Calculated properties

r2SCAN+rVV10 run on vitreous HfSiO4, reaction Hf-O + H2O → Hf-OH + H-O of one molecule with one Hf-O bond, at one 1.98 Å bond picked as typical, with the attacked Hf bonded to 6 O, and the leaving O to 1 Si and 1 Hf at an angle of 134° to the bond, at the transition state (remark: a learned potential made the glass; other bonds change too; the attacked bond doesn't fully break) finished: Bader charge of the attacked Hf = 2.72 e, Bader charge of the leaving O = -1.43 e, Bader charge of the molecule's O = -1.30 e, Bader charge of the transferred H = 0.64 e
a mean-field microkinetic model on rev-vdW-DF2 (worse than guessing on published processes) run on RhSi growth on the Si-terminated (011) surface of MnP-type RhSi (lattice parameters b < a < c) by thermal ALD with (C5H5)Rh(CO)2 first and SiH3Cl second, doses: 10 Pa for 2 s then 100 Pa for 10 s, with 5 s purges (remark: this model missed its lab check; the model has no sink for the precursor's carbon, so any that stays limits growth; some by-products' volatility is assumed; rests on which adsorbates are assumed to crowd each other; the precursor may go on decomposing, so the real window may end far lower; the film may be impure) finished: lowest temperature of the ALD window (scanned from 50 to 400 °C) = 350 °C
LAK on r2SCAN geometries run on amorphous ternary oxide containing indium and zinc in a mole ratio of 1 to 1, O atom (bonded to 2 In and 2 Zn; 3.74 Å from the defect) at interstitial H (charge -1; as a hydroxyl; nearest metals In at 2.6 Å, In at 2.7 Å, In at 2.7 Å, Zn at 2.9 Å and Zn at 3.1 Å) (remark: such values missed their lab check; a learned potential made the glass; metals trap two of the electrons, and in HSE06 such forms are almost never as stable as charge +1; includes a lasting rearrangement of the glass) finished: quadrupole coupling C_Q of ¹⁷O = 1.92 MHz
rev-vdW-DF2 run on reaction Al(CH3CH(CH2)CH3)(N(CH3)2)* → Al(N(CH3)2)* + CH3CH(CH2)CH3* on Al-terminated Al3Ti(110) (remark: this method missed its lab check; the top lies below the separated reactants or products) finished: activation barrier from the adsorbed reactant = 0.87 eV
r2SCAN on r2SCAN+rVV10 geometries run on pristine GaAs (110) facet, surface Ga atom (bonded to 3 As, and to O of the adsorbate; 0.5 Å below the adsorbate-free surface's top heavy atom; one of 2 alike) beside intact adsorbed MoO2Cl2, coverage 0.74 per nm² finished: Bader charge of Ga (ground state) = 0.84 e, Bader charge of Ga (with the core hole, counting its charge) = 0.81 e
PBE0-D3(BJ) run on gas-phase reaction SiH2F2 → SiF2 + H2 (remark: not checked against measurements) finished: reaction enthalpy at 298 K = 149.5 kJ/mol, reaction entropy at 298 K and 1 bar = 125 J/(mol K)
HSE06 on r2SCAN geometries run on amorphous ternary oxide containing indium and zinc in a mole ratio of 1 to 5, O atom (neighbours Zn at 1.84 Å (which has 3 O), Zn at 1.96 Å (4 O), Zn at 1.99 Å (3 O), Zn at 2.03 Å (4 O); 1.88 Å from the defect) at an O vacancy (charge 0; the missing O was bonded to 1 In and 4 Zn; nearest metals Zn at 1.7 Å, Zn at 1.7 Å, In at 2.3 Å, Zn at 2.3 Å and Zn at 2.4 Å) (remark: such values missed their lab check; a learned potential made the glass; it may ionize in a larger cell) finished: quadrupole coupling C_Q of ¹⁷O = -2.80 MHz, field-gradient asymmetry η = 0.36
PBEsol ΔSCF on r2SCAN+rVV10 geometries run on amorphous HfO2 with 6.7 OH per nm², surface Hf atom (bonded to 6 O, and to Cl of the adsorbate; 3.3 Å below the adsorbate-free surface's top heavy atom) beside intact adsorbed BCl3, coverage 0.84 per nm² (remark: its lab check passed, but had no case like this; one small patch, and a learned potential made the glass; a bond of the surface opens; less sure for a transition metal in a compound) finished: core-level Hf 4f7/2 binding-energy shift (relative to the substrate's own line) = 0.34 eV
ωB97M-V//ωB97X-D3(BJ) run on the gas-phase dissociative electron attachment e⁻ + MgH(NEtMe) → MgH + NEtMe⁻ (remark: not checked against measurements) finished: thermochemical threshold energy at 0 K = 2.44 eV
PBEsol on HSE06 geometries run on IGZO (space group P2/m), nitrogen dopant on an oxygen site, Ga and Zn ordered in rows, charge 0, spin 1/2, on the O site with 2 Ga and 2 Zn at a mean 2.03 Å, about Cs symmetry, nucleus: Zn with 1 N at 1.98 Å and 3 O at 1.98 to 2.00 Å, 1.98 Å from the atom with the most spin (remark: the isotropic part lacks core polarization) finished: isotropic ⁶⁷Zn hyperfine coupling a = -21.5 MHz, axial ⁶⁷Zn hyperfine coupling b (A∥ = a + 2b) = -2.25 MHz
r2SCAN ΔSCF on r2SCAN+rVV10 geometries run on amorphous Al2O3 with a surface OH density of 7.2 nm⁻², C atom (in C2H5Zn; bonded to 2 H, C and Zn) of reacted ZnEt2 (split into C2H5Zn (on O) and C2H5 (on Al)), coverage 0.45 per nm² (remark: its lab check passed, but had no case like this; one small patch, and a learned potential made the glass; the surface is metastable, as it has a lower form; other products may be lower) finished: core-level C 1s binding energy (from the vacuum level of the adsorbate-free surface, calibrated to one measured line) = 288.49 eV
ωB97M-V/SMD//B3LYP-D4 run on water-induced Si–Sn bond scission in aqueous Si(OH)3-SnH3 (a molecular model of SiGeSn), 3 further explicit waters, in pure water, associative path (remark: this method missed its lab check) finished: Gibbs energy of the third intermediate relative to the separated reactants (with the bond broken and a new group on the center, 25 °C) = 45.8 kJ/mol, Gibbs energy of the fourth transition state relative to the separated reactants (Si-O breaks and H transfer, 25 °C) = 56.3 kJ/mol, Gibbs energy of the fourth intermediate relative to the separated reactants (with the bond broken and a new group on the center, 25 °C) = 14.9 kJ/mol, Gibbs energy of the fifth transition state relative to the separated reactants (H transfer, 25 °C) = 21.6 kJ/mol, Gibbs energy of the product complex relative to the separated reactants (25 °C) = -79.8 kJ/mol
r2SCAN+rVV10 run on ordered InAs0.25P0.75 (space group P-43m), chlorine dopant on a phosphorus site, an ordered alloy finished: distance from the Cl atom to its nearest neighbour, In (charge +2) = 2.84 Å, displacement of the Cl atom from the lattice site (charge +2) = 0.02 Å, distance from the Cl atom to its nearest neighbour, In (charge 0) = 2.58 Å, displacement of the Cl atom from the lattice site (charge 0) = 1.07 Å
PBE0-D3(BJ)//ωB97X-D3(BJ) run on the gas-phase dissociative electron attachment e⁻ + CF3OCHF2 → CF3OCHF⁻ (rearranged) + F, parent molecule: difluoromethyl trifluoromethyl ether (remark: not checked against measurements) finished: thermochemical threshold energy at 0 K = 2.00 eV
PBE0-D3(BJ) run on gaseous Sb(SiMe3)Cl2 finished: Sb-Si distance (centre to ligand) = 2.612 Å, Sb-Cl distance (centre to ligand) = 2.366 Å, intrinsic atomic orbital charge on the central Sb = 0.65 e, Bader charge on the central Sb = 0.85 e
r2SCAN+rVV10 run on m-phase ZrO2 (P21/c) containing gallium at 12.5% and niobium at 12.5% of all cations, stress-free, one quasi-random Zr24Ga4Nb4O64 cell (remark: not checked against measurements) finished: Hill bulk modulus = 201 GPa, Hill shear modulus = 77 GPa